Calculated properties

Task: estimate the OFR2 result for a neutral Ba vacancy (site 1 of 2) in Ba4AgGe in C2/c (24-atom cell).
Answer: density of states within about 0.4 eV of the Fermi level 0.907 states/eV per atom

Q: What does RS-DDH give for a neutral O vacancy (site 7 of 8) in Cd3Ga2GeO8 in Cm (28-atom cell)?
A: The calculated widest gap near the Fermi level is 1.779 eV and the calculated gap between filled and empty levels is 1.779 eV.

Q: What does DFT (PBEsol) give for a silver dopant on a zinc site (Ag$_{Zn}$) in Lu$_{2}$ZnO$_{4}$ in C2/m (site fraction 1/4)?
A: The net spin moment of the cell is 1 μB and the largest spin moment on one atom is 0.263 μB.

Q: What does BEEF-vdW give for an iodine dopant on a selenium site (I$_{Se}$) (next to 3 Hf) in Hf$_{2}$ZrS$_{4}$Se$_{2}$ in P3m1 (site fraction 1/8) (remark: doubtful: it includes the strain energy of another functional's geometry)?
A: The substitution energy is 0.60 eV.

Q: What does DFT-LDA give for the Ti$_{3}$Sb (100) surface in I4/mcm (10.4 Å thin film)?
A: The work function is 4.20 eV.

Task: estimate the HSE03 result for a (010) slab of gadolinium niobate (GdNbO$_{4}$) in P2/c (10.9 Å thin film).
Answer: net moment 1.17 μB/atom

Q: What does DFT (r2SCAN) give for the (110) surface of SrTl in Pm-3m (17.0 Å film)?
A: The work function is 2.94 eV.

Task: estimate the r²SCAN+rVV10 result for Sn substituting for Bi in BiTeO3I in P21/c (1 in 4).
Answer: net spin moment of the cell 1 μB and largest spin moment on one atom 0.187 μB

Q: What does DFT (r2SCAN) give for a germanium dopant on an aluminum site (Ge$_{Al}$) in NbCo$_{3}$Ni$_{3}$Al in Amm2 (site fraction 1/4)?
A: The substitution energy is 1.01 eV.

Q: What does hybrid DFT (HSE06) give for Ag2AlGaSe4 in Pc?
A: The volume is 25.0 Å³/atom.

Experimentally, Ag (Fm-3m) has a work function of 4.52 eV.
Task: estimate the PBEsol+D3(BJ) result for the (10-11) surface of hcp Ag in P63/mmc (10.9 Å film).
Answer: work function 4.42 eV

Task: estimate the DFT (PBEsol) result for ScPt$_{2}$Zn in P6$_{3}$/mmc (remark: without LO-TO splitting).
Answer: top optical phonon 223 cm-1

Task: estimate the hybrid DFT (HSE06) result for an indium dopant on a silicon site (In$_{Si}$) in KLaSiSe$_{4}$ in P2$_{1}$ (site fraction 1/4).
Answer: substitution energy 1.69 eV

Task: estimate the DFT (PBEsol) result for neutral antisite manganese on the silver sublattice (Mn$_{Ag}$) in Mn$_{2}$Pd$_{9}$Ag in P4/mmm (48-atom simulation cell, with respect to the elemental phases).
Answer: defect formation energy -0.51 eV

Task: estimate the PET-MAD-S 1.6 (machine-learned potential) result for Zr3Ti3Ge2Si in P-62m.
Answer: elastic constant C44 76.92 GPa, Poisson's ratio (Hill average) 0.260, longitudinal speed of sound in a polycrystal 5.653 km/s, transverse speed of sound in a polycrystal 3.220 km/s and elastic Debye temperature 405.3 K

Task: estimate the DFT (r2SCAN) result for a tantalum dopant on a molybdenum site (Ta$_{Mo}$) in Cr3Si-type Mo$_{3}$Sn (site fraction 1/24).
Answer: density of states within about 0.4 eV of the Fermi level 0.544 states/eV per atom